Calculated properties

## Fe3GeO4 (I-42m), at 6 GPa
r²SCAN results
remark: not the ground state
volume: 12.3 Å3/atom

## Ti6Co5Ir (Immm)
r2SCAN+rVV10 results
remark: doubtful: it includes the strain energy of another functional's geometry
enthalpy of formation: -0.54 eV atom⁻¹

## Cs2H2Te (C2/c), +2% biaxial strain in the (010) plane
r2SCAN+rVV10 results
average electron effective mass: 0.59 m0

## Fe2CoAlC (P4/mmm), at 1.5 GPa
r²SCAN results
N(E) within ~0.2 eV of E_F: 0.516 states/eV per atom
spin polarization near the Fermi level: -37.54 %
highest spin magnetic moment among all atomic sites: 2.098 μB

## W2SnS6 (P3m1), -3% biaxial strain in the (0001) plane, other dimensions held
rSCAN results
remark: doubtful: the gap is so narrow that the bands may be crossed or inverted
calculated band-gap energy: 0.04 eV

## Ni4IrCu2 (C2/m)
PBEsol+DMFT results
long-time d-shell moment in the paramagnet (maximum over sites): 0.229 μB
largest instantaneous d-shell moment m_inst: 1.031 μB
mass enhancement m*/m: 1.668

## Nb5Ag3 (Cmm2)
r²SCAN results
mass per unit volume: 9.256 g cm⁻³
mean nearest-neighbor separation: 2.771 angstrom
lattice parameter along the a axis: 3.346 angstrom
cell parameter along the b axis: 4.417 angstrom
unit cell dimension c: 19.13 angstrom
average distance from the Nb site to its first coordination shell: 2.983 angstrom

## SnW3Se8 (Imm2)
r2SCAN+D3(BJ) results
enthalpy of formation: -0.35 eV atom⁻¹

## Ti3C2As (P63/mmc), -2% biaxial strain in the (10-10) plane
r²SCAN results
unit cell dimension c: 16.58 angstrom
mass per unit volume: 5.628 g cm⁻³
mean nearest-neighbor separation: 2.192 angstrom
shortest Ti nearest-neighbour distance: 2.095 angstrom
d_max from Ti to its first coordination shell: 2.244 angstrom
strain perpendicular to the (10-10) plane: 1.915 %

## rutile NiF2 (P42/mnm)
WC results
total magnetic moment per atom: 0.00 μ_B/atom

## Y4Si5Ge (C2/m), +1% uniaxial strain along [001], other dimensions held
r²SCAN results
mean nearest-neighbor separation: 2.693 angstrom
shortest Si nearest-neighbour distance: 2.408 angstrom
d_max from Si to its first coordination shell: 3.030 angstrom

## AlN (Fm-3m), +1.5% uniaxial strain along [001]
HSE results
calculated band-gap energy: 5.85 eV
measured: unstrained AlN (hexagonal): band gap = 6.2 eV (300 K, direct)